{"formula": "clean tungsten (110) surface", "case": "reaction HfCp(NMe2)3 → Hf(C5H5)(NMe2)2* + NMe2* (HfCp(NMe2)3 = (cyclopentadienyl)tris(dimethylamido)hafnium) at a full inhibitor layer of butanoic acid (bound by nPrCOOH → C4H7O* + O* + ½ H2; 4.0 per nm²), cell footprint 1.48 nm², gas pressure set to 10 Pa", "xc": "transition-state theory on r2SCAN+rVV10", "remark": "not checked against measurements; from a constrained structure, not a true saddle; with estimated vibrations", "log10 of the frequency factor for reaction of the adsorbed molecule in s⁻¹ at 250 °C": 8.2, "log10 of the rate constant from the adsorbed state in s⁻¹ at 250 °C": -24.9}
{"formula": "m-HfO₂", "case": "substitutional tungsten impurity at the hafnium site (W_Hf), q = +2, without phonon-carrier scattering, orientational average", "xc": "PBEsol (partly with r2SCAN force constants) + T-matrix and Boltzmann transport", "remark": "the same calculation in r2SCAN missed its lab check on dopants that give free carriers; the defect's scattering is probably a little low; the change in the bonds probably reaches beyond the atoms calculated; the host's anharmonic force constants fit less well than usual", "critical defect concentration for a 10% drop in κ_L at 300 K [cm⁻³]": 1.4e+20}
{"formula": "the reaction CH2CHCHCH2O* → CH2CHCHCHO* + H* on Ru(0001)", "xc": "RPBE//rev-vdW-DF2", "remark": "not checked against measurements", "Δ_rE for separately adsorbed species [eV]": -0.40}
{"formula": "Rb–Sb pair (neutral atoms, isolated)", "case": "lowest potential curve found, separated-atom asymptote set to zero", "xc": "scalar-relativistic MP2", "remark": "not checked against measurements", "pair potential V(r) at r = 0.4 Å [eV]": 5290.9, "pair potential V(r) at r = 0.45 Å [eV]": 3747.2, "pair potential V(r) at r = 0.5 Å [eV]": 2746.4, "pair potential V(r) at r = 0.6 Å [eV]": 1588.4, "pair potential V(r) at r = 0.7 Å [eV]": 961.6, "pair potential V(r) at r = 0.8 Å [eV]": 583.8}
{"formula": "diamond cubic Si", "sg": "Fd3̄m", "case": "technetium in an interstitial position (Tcᵢ), charge 0, spin 1/2, about D2d symmetry, nucleus: Si with 4 Si at 2.35 to 2.36 Å, 8.17 Å from the atom with the most spin, mean of 8 alike", "xc": "r2SCAN on HSE06 geometries", "remark": "sensitive to the k-mesh; the isotropic part lacks core polarization", "²⁹Si isotropic hyperfine coupling constant [MHz]": -4.06, "²⁹Si dipolar hyperfine coupling T (A∥ = a_iso + 2T) [MHz]": -0.36}
{"formula": "unsupported 5-cation-layer (111) slab cleaved from ferroelectric o-Hf₀.₅Zr₀.₅O₂ (Pca21)", "case": "c-axis polarization, alternating hafnium and zirconium planes, NH₃ uptake of 3 per 45 Å² per side", "xc": "PBEsol on r2SCAN+rVV10 geometries", "remark": "not checked against measurements", "bulk energy of the parent phase with respect to monoclinic P21/c bulk [meV per cation]": 55.2}
{"formula": "hydrogen-passivated Si₀.₅Ge₀.₅(100)-2×1 surface (one H on each dimer atom)", "case": "C atom (in C2H6Al; bonded to 3 H and Al; one of 2 alike) of reacted AlMe3 (split into C2H6Al (on Ge) and CH3 (on Si)), coverage = 0.82/nm2", "xc": "r2SCAN on r2SCAN+rVV10 geometries", "remark": "one random arrangement of the alloy; other products may be lower", "Bader effective charge of carbon in the ground state [e]": -0.62, "final-state Bader charge of C, including the core-hole charge [e]": -1.36, "core-hole-induced increase in the adsorbate's Bader electron count (overestimates CT)": 0.21}
{"formula": "amorphous Ga₂O₃ (a-Ga₂O₃)", "case": "Ga atom (bonded to 4 O; 3.01 Å from the defect) at interstitial H (charge +1; as a hydroxyl; nearest metals Ga at 2.5 Å, Ga at 2.6 Å, Ga at 2.9 Å, Ga at 3.0 Å and Ga at 3.3 Å)", "xc": "r2SCAN", "remark": "such values missed their lab check; a learned potential made the glass", "⁷¹Ga NMR quadrupolar coupling parameter C_Q [MHz]": 10.8, "EFG tensor asymmetry": 0.61}
{"formula": "rock-salt Ga₀.₇₅Sc₀.₂₅N doped with 12.5 at.% Gd (cation basis)", "case": "stress-free, Ga₃₀Sc₁₂Gd₆N₄₈ SQS supercell, one configuration", "xc": "r2SCAN", "remark": "the same calculation in HSE06 missed its lab check; 4f levels left out", "theoretical energy band gap (counting any defect levels) [eV]": 1.9}
{"formula": "bare Cu(111)", "case": "Cl atom (in C3H7Cl2Si; bonded to Si, and to Cu of the surface) of reacted Si(nPr)Cl3 (split into C3H7Cl2Si (on Cu) and Cl (on Cu)), coverage 1.14 per nm²", "xc": "PBEsol ΔSCF on r2SCAN+rVV10 geometries", "remark": "not checked against measurements; other products may be lower", "core-level Cl 2p3/2 binding-energy shift (relative to Cl bonded to Si in gaseous Si(nPr)Cl3, after adding the adsorbate-free surface's work function) [eV]": -2.25}
{"formula": "a-In-Zn-O (cation ratio In:Zn = 1:5)", "case": "In atom (with a share of the trapped electrons; neighbours O at 2.08, 2.13 and 2.18 Å; nearest metal In at 2.98 Å; 1.76 Å from the defect) at an O vacancy (charge 0; the missing O was bonded to 3 In; nearest metals In at 1.8 Å, In at 1.9 Å, In at 2.3 Å, Zn at 3.1 Å and Zn at 3.2 Å)", "xc": "HSE06 on r2SCAN geometries", "remark": "such values missed their lab check, which had only other elements; a learned potential made the glass", "¹¹⁵In nuclear quadrupole coupling constant (C_Q) [MHz]": -230, "EFG tensor asymmetry": 0.87}
{"formula": "amorphous InGaZnO4 (cooled at 3 K/ps)", "case": "O atom (bonded to 2 In, 1 Ga and 1 Zn; 3.73 Å from the defect) at an O vacancy (charge 0; the missing O was bonded to 1 In, 1 Ga and 1 Zn; nearest metals In at 1.7 Å, Zn at 2.0 Å, Ga at 2.1 Å, Zn at 2.8 Å and Ga at 3.1 Å)", "xc": "HSE06 on r2SCAN geometries", "remark": "such values missed their lab check; a learned potential made the glass; it may ionize in a larger cell", "¹⁷O quadrupole coupling constant (C_Q) [MHz]": 3.17}
{"formula": "BBB* → B2* + B* on the Al-terminated RuAl(100) surface", "xc": "rev-vdW-DF2", "remark": "not checked against measurements", "Δ_rE for separately adsorbed species [eV]": 1.85}
{"formula": "reaction of adsorbed Mo(OH)Cl₄ with adsorbed H to form adsorbed MoCl₄ and adsorbed H₂O on the Si-terminated (112) surface of MoSi₂ in the tetragonal structure", "xc": "RPBE//rev-vdW-DF2", "remark": "the surface itself rearranges; the saddle is only one stage's, and another may be higher; DFT didn't follow the whole path", "E_act vs. separately adsorbed reactants [eV]": 1.63}
{"formula": "addition reaction RuO₄ + Si₂H₆ → RuO₂(SiH₃O)₂ in the gas phase", "xc": "ωB97X-D3(BJ)", "reaction entropy change ΔS at 298 K and a pressure of 1 bar [J/(mol K)]": -125.6, "ΔZPE_rxn [kJ/mol]": 10.1}
{"formula": "gaseous ZnEt(CF3)", "case": "name: ethyl(trifluoromethyl)zinc", "xc": "B2GP-PLYP-D3(BJ)//ωB97X-D3(BJ)", "VIE [eV]": 9.92}